At the hybrid DFT (HSE06) level, Rb2Ag(CO3)2 [C2/m] shows a computed minimum direct band gap of 1.82 eV.